- Ba2InVO6 (P4/mmm): PBEsol a 4.055 Å, lattice parameter c 8.151 Å, volumetric mass density 6.646 g/cm^3, mean nearest-neighbour distance 2.124 Å
- BaZrNi10 (P6/mmm), +2% (0001) biaxial strain: PBE a 5.003 Å, lattice parameter c 7.912 Å, volumetric mass density 7.897 g/cm^3, mean nearest-neighbour distance 2.497 Å, minimum first-shell distance around Ni 2.399 Å, distance from nickel to the furthest atom in its first coordination sphere 2.888 Å